Computed values

Q: What does r2SCAN+rVV10 give for BiGa₂SrAs (R-3m)?
A: The volume is 28 A^3/atom.

Task: estimate the r2SCAN+rVV10 result for Cu2Zn3S4 (C2).
Answer: volume 18 A^3/atom

Task: estimate the r2SCAN result for W₄SrGe (Pmma).
Answer: volume 20 A^3/atom

Q: What does PBEsol give for FeYSi (Pnma)?
A: The volume is 16 A^3/atom.

Q: What does r2SCAN give for Ti₄YLa₄N₁₀ (Cm)?
A: The volume is 14 A^3/atom.

Task: estimate the r2SCAN+rVV10 result for NiSi₂Sb (P3m1).
Answer: volume 19 A^3/atom

Task: estimate the r2SCAN result for BaTaCu2As3 (Pnma).
Answer: volume 20 A^3/atom

Task: estimate the r2SCAN result for Mn₂Li₆ON₂S (P-1).
Answer: volume 12 A^3/atom

Task: estimate the r2SCAN result for ZrScYBaO₆ (R3).
Answer: volume 14 A^3/atom

Q: What does r2SCAN give for Y₅C₃P (P2/m)?
A: The volume is 19 A^3/atom.

Task: estimate the r2SCAN result for Zn₂SrO₃ (Immm).
Answer: volume 12 A^3/atom

Q: What does r2SCAN give for MgNi3P2 (Pmmn)?
A: The volume is 12 A^3/atom.

Q: What does r2SCAN give for Zn₃CuMg (P3₁)?
A: The volume is 15 A^3/atom.

Task: estimate the r2SCAN result for InTa₃ (Pm-3n).
Answer: volume 19 A^3/atom

Task: estimate the r2SCAN result for Pd₁₂NiLi₃B₂ (Cm).
Answer: volume 14 A^3/atom

Task: estimate the r2SCAN result for AlMnO₃ (Pnma).
Answer: volume 10 A^3/atom

Task: estimate the PBEsol result for CoLa₃C₃ (P4/mmm).
Answer: volume 19 A^3/atom

Task: estimate the r2SCAN+rVV10 result for VTaSbTe₆ (P3).
Answer: volume 29 A^3/atom

Q: What does r2SCAN give for HgMgO₂ (R-3m)?
A: The volume is 13 A^3/atom.

Q: What does r2SCAN give for Fe₁₀YGe₂ (I4/mmm)?
A: The volume is 14 A^3/atom.

Q: What does r2SCAN+rVV10 give for BeN₂O₆ (I-42d)?
A: The volume is 21 A^3/atom.

Task: estimate the r2SCAN+rVV10 result for Bi₃LaO₆ (I-42m).
Answer: volume 18 A^3/atom

Task: estimate the r2SCAN+rVV10 result for ErZrSbO5 (P2/c).
Answer: volume 14 A^3/atom

Task: estimate the r2SCAN+rVV10 result for MoSnMg₂Se₆ (P1).
Answer: volume 24 A^3/atom